Computed values

According to RPBE//r2SCAN+rVV10, the removal of one surface atom as SiCl4(g) on rearranged form of α-cristobalite SiO2(101) with NH2, after replacing 4.9 NH2 per nm² by Cl (surface area of 1.63 nm² per cell) (remark: not checked against measurements; an upper bound; the surface is metastable, as it has a lower form) has an E_rem, lowest value among the sites found, any ligands sourced from the surface of 11.17 eV. At the HSE06//r2SCAN+rVV10 level, the removal of one surface atom as SiCl(g) on Cl-terminated Si₀.₅Ge₀.₅(100)-(2×1) (one Cl per dimer atom) after adsorption of 0.8 O atoms/nm² (surface area of 1.23 nm² per cell) (remark: not checked against measurements; a rebuilt layer, which a real surface needn't reach; an upper bound; one random arrangement of the alloy) shows an E_rem, lowest value among the sites found, any ligands sourced from the surface of 5.30 eV. At the r2SCAN+rVV10 level, the removal of one surface atom as TiCl4(g) on TiO₂(110) (rutile, initially clean) following 1:2 O-to-Cl exchange of 5.2 O/nm² (surface area of 1.15 nm² per cell) (remark: not checked against measurements; a rebuilt layer, which a real surface needn't reach; an upper bound; sensitive to the slab's thickness) shows an E_rem, lowest value among the sites found, any ligands sourced from the surface of 3.14 eV. At the rev-vdW-DF2//r2SCAN+rVV10 level, the removal of one surface atom as SiF2(g) on silicon (111) surface, fully hydrogen-terminated with one H per top Si atom, after adsorbing 2.6 HF per nm² (surface area of 1.15 nm² per cell) (remark: not checked against measurements; a rebuilt layer, which a real surface needn't reach; an upper bound) shows an E_rem, lowest value among the sites found, any ligands sourced from the surface of 1.85 eV. According to rev-vdW-DF2//r2SCAN+rVV10, the removal of one surface atom as Ir(g) on initially bare Ir(111), after adsorbing 3.9 I per nm² (0.76 nm² cell) (remark: not checked against measurements; an upper bound) has an E_rem, lowest value among the sites found, any ligands sourced from the surface of 8.70 eV. According to RPBE//r2SCAN+rVV10, the removal of one surface atom as Cu(g) on bare Cu(111) following hydrogen adsorption, 13.7 × 10¹⁴ cm⁻² H added (surface area of 0.66 nm² per cell) (remark: not checked against measurements; an upper bound) has an E_rem, lowest value among the sites found, any ligands sourced from the surface of 3.69 eV. At the rev-vdW-DF2//r2SCAN+rVV10 level, the removal of one surface atom as AlO(g) on initially bare Al(110), after adsorbing 26.7 O per nm² (0.90 nm² cell) (remark: not checked against measurements; a rebuilt layer, which a real surface needn't reach; an upper bound) shows an E_rem, lowest value among the sites found, any ligands sourced from the surface of 7.26 eV. According to r2SCAN+rVV10, the removal of one surface atom as AlCl3(g) on originally bare (0001) face of alpha-Al₂O₃ with 7.3 oxygen atoms removed per square nanometer and 2 Cl put in place of each (surface area of 1.37 nm² per cell) (remark: not checked against measurements; a rebuilt layer, which a real surface needn't reach; an upper bound) has an E_rem, lowest value among the sites found, any ligands sourced from the surface of 1.40 eV. At the RPBE//r2SCAN+rVV10 level, the removal of one surface atom as AlCl3(g) on initially bare AlN(101̄0), after replacing 1.1 N per nm² by 3 Cl each (surface area of 0.93 nm² per cell) (remark: not checked against measurements; an upper bound) shows an E_rem, lowest value among the sites found, any ligands sourced from the surface of 5.38 eV. At the r2SCAN+rVV10 level, the removal of one surface atom as HfCl4(g) on Cl-substituted a-HfO₂, 6.7 of the initial 6.7 OH per nm² exchanged for Cl (surface area of 1.20 nm² per cell) (remark: not checked against measurements; a rebuilt layer, which a real surface needn't reach; an upper bound; one patch of a glass that a learned potential made) shows an E_rem, lowest value among the sites found, any ligands sourced from the surface of 4.69 eV. At the HSE06//r2SCAN+rVV10 level, the removal of one surface atom as GeH4(g) on Ge(100)-p(2×2) + 12.5 H/nm², adsorbed on the bare buckled-dimer surface (surface area of 1.28 nm² per cell) (remark: not checked against measurements; a rebuilt layer, which a real surface needn't reach; an upper bound) shows an E_rem, lowest value among the sites found, any ligands sourced from the surface of 0.95 eV. At the RPBE//r2SCAN+rVV10 level, the removal of one surface atom as PCl3(g) on InP(110) surface carrying 2.7 adsorbed chlorine atoms per nm², with no adsorbates beforehand (surface area of 1.47 nm² per cell) (remark: not checked against measurements; a rebuilt layer, which a real surface needn't reach; an upper bound) shows an E_rem, lowest value among the sites found, any ligands sourced from the surface of 2.97 eV. According to r2SCAN+rVV10, the removal of one surface atom as SiF4(g) on β-Si₃N₄(0001) with 6.0 × 10¹⁴ F/cm² and 6.0 × 10¹⁴ NH/cm², after taking up 4.0 × 10¹⁴ HF/cm² (surface area of 1.50 nm² per cell) (remark: not checked against measurements; a rebuilt layer, which a real surface needn't reach; an upper bound) has an E_rem, lowest value among the sites found, any ligands sourced from the surface of 2.33 eV. At the r2SCAN+rVV10 level, the removal of one surface atom as MoF2(g) on bare Mo(110) following fluorine adsorption, 28.6 × 10¹⁴ cm⁻² F added (surface area of 0.84 nm² per cell) (remark: not checked against measurements; a rebuilt layer, which a real surface needn't reach; an upper bound) shows an E_rem, lowest value among the sites found, any ligands sourced from the surface of 3.97 eV. According to RPBE//r2SCAN+rVV10, the removal of one surface atom as Ru(g) on RuAl(110) surface carrying 1.0 adsorbed nitrogen atoms per nm², with no adsorbates beforehand (surface area of 1.00 nm² per cell) (remark: not checked against measurements; an upper bound; r2SCAN+rVV10's magnetism here may be an artefact) has an E_rem, lowest value among the sites found, any ligands sourced from the surface of 7.41 eV. At the HSE06//r2SCAN+rVV10 level, the removal of one surface atom as H2O(g) on initially clean bixbyite In₂O₃(111) after adsorption of 1.7 HCl/nm² (surface area of 1.78 nm² per cell) (remark: not checked against measurements; an upper bound) shows an E_rem, lowest value among the sites found, any ligands sourced from the surface of 2.37 eV.